Calculated properties

Crystal  Theory  Remark  Result  lab value
tetragonal BaNb$_7$O$_9$(001) on top of cubic strontium sulfide (100)  r²SCAN+rVV10 with HSE06 band edges  this method failed a lab check: a barrier's change between two metals on one substrate  electron barrier 1.55 eV; hole barrier 1.87 eV  -
bct indium(001) on top of trigonal lanthanum oxysulfide (01$\bar{1}$1)  r²SCAN+rVV10 with HSE06 band edges  this method failed a lab check: a barrier's change between two metals on one substrate  electron barrier 1.37 eV; hole barrier 2.72 eV  -
In$_2$AsP(001) with a silver overlayer  r²SCAN with HSE06 band edges  this method failed a lab check: a barrier's change between two contacts on one III–V crystal; this method failed a lab check: a barrier's change between two nitrides or other such compounds on Si or Ge  electron barrier -0.0267 eV; hole barrier 0.777 eV  -
ruthenium(0001) bonded to thortveitite-type yttrium disilicate (110)  r²SCAN+rVV10 with HSE06 band edges  -  electron barrier 2.56 eV  -
hexagonal titanium(0001) on top of cubic cadmium selenide (110)  r²SCAN+rVV10 with HSE06 band edges  this method failed a lab check: a barrier's change between two metals on one substrate  electron barrier -0.391 eV; hole barrier 1.78 eV  -
Sc(0001) on CaF2(110) (fluorite structure)  r²SCAN+rVV10 with HSE06 band edges  -  electron barrier 2.00 eV  -
AlGaAs$_2$(110) with a ruthenium overlayer  r²SCAN with HSE06 band edges  this method failed a lab check: a barrier's change between two contacts on one III–V crystal; this method failed a lab check: a barrier's change between two nitrides or other such compounds on Si or Ge  electron barrier 0.577 eV; hole barrier 1.16 eV  -
cadmium telluride (001) with a gold overlayer  r²SCAN with HSE06 band edges  this method failed a lab check: a barrier's change between two contacts on one III–V crystal; this method failed a lab check: a barrier's change between two nitrides or other such compounds on Si or Ge  electron barrier 0.428 eV; hole barrier 0.815 eV  Au on CdTe: Schottky barrier for electrons 0.9 eV (single crystal, n-type, clean cleaved surface, approximate), Schottky barrier for holes 0.73 eV (p-type)
body-centered cubic vanadium(100) on top of cubic gallium antimonide (100), lattice match 2  r²SCAN+rVV10 with HSE06 band edges  this method failed a lab check: a barrier's change between two metals on one substrate  electron barrier 0.109 eV; hole barrier 0.506 eV  -
1L-PtTe$_2$/niobium disulfide  r²SCAN+rVV10 with HSE06 band edges  this method failed a lab check: a barrier's change between two contacts, against spectra  electron barrier 0.999 eV; hole barrier -0.348 eV  -
hexagonal YCu$_5$(10$\bar{1}$0) on top of cubic hafnium oxide (111)  r²SCAN+rVV10 with HSE06 band edges  this method failed a lab check: a barrier's change between two metals on one substrate  electron barrier 1.02 eV; hole barrier 4.41 eV  -
α-Al(100) on top of tetragonal barium tungstate (001)  r²SCAN+rVV10 with HSE06 band edges  this method failed a lab check: a barrier's change between two metals on one substrate  electron barrier 0.794 eV; hole barrier 5.42 eV  -
Pm-3m RuAl(100) on P42/mnm SnO2(110)  r²SCAN+rVV10 with HSE06 band edges  this method failed a lab check: a barrier's change between two metals on one substrate  electron barrier -0.148 eV; hole barrier 3.00 eV  -
germanium(100) with a La$_5$Si$_3$ overlayer  r²SCAN with HSE06 band edges  -  electron barrier 0.417 eV; hole barrier 0.235 eV  -
osmium(0001) bonded to gallium oxide (010) (β-gallia type)  r²SCAN+rVV10 with HSE06 band edges  -  electron barrier 1.13 eV  -
P42/mnm IrO2(100) on Pm-3m ScF3(110)  r²SCAN+rVV10 with HSE06 band edges  this method failed a lab check: a barrier's change between two metals on one substrate  electron barrier 3.56 eV; hole barrier 5.23 eV  -
D8m pentatungsten trisilicide (100) on top of orthorhombic AlGaN$_2$(010) [wurtzite (10-10)]  r²SCAN+rVV10 with HSE06 band edges  this method failed a lab check: a barrier's change between two metals on one substrate  electron barrier 1.69 eV; hole barrier 2.70 eV  -
Cmcm V2B3(010) on P42/mnm GeO2(110)  r²SCAN+rVV10 with HSE06 band edges  this method failed a lab check: a barrier's change between two metals on one substrate  electron barrier 0.546 eV; hole barrier 3.20 eV  -
hexagonal niobium gallium carbide (0001) on top of orthorhombic magnesium silicon nitride (010)  r²SCAN+rVV10 with HSE06 band edges  this method failed a lab check: a barrier's change between two metals on one substrate  electron barrier 2.55 eV; hole barrier 3.04 eV  -
cubic Co$_2$MnSi(211) on top of monoclinic lanthanum oxyorthosilicate (10$\bar{1}$)  r²SCAN+rVV10 with HSE06 band edges  this method failed a lab check: a barrier's change between two metals on one substrate  electron barrier 2.23 eV; hole barrier 4.01 eV  -
pyrite-type palladium diantimonide (100) on top of rhombohedral yttrium oxyfluoride (0001)  r²SCAN+rVV10 with HSE06 band edges  this method failed a lab check: a barrier's change between two metals on one substrate  electron barrier 3.64 eV; hole barrier 3.02 eV  -
R-3m Sb(0001) on P21/c La2SiO5(100)  r²SCAN+rVV10 with HSE06 band edges  this method failed a lab check: a barrier's change between two metals on one substrate  electron barrier 3.66 eV; hole barrier 2.58 eV  -
monolayer MoTe2 on RhTe2  r²SCAN+rVV10 with HSE06 band edges  this method failed a lab check: a barrier's change between two contacts, against spectra  electron barrier 0.832 eV; hole barrier 0.544 eV  -
Ir(111) on LiTaO3(10−10) (lithium niobate structure)  r²SCAN+rVV10 with HSE06 band edges  -  electron barrier 1.82 eV  -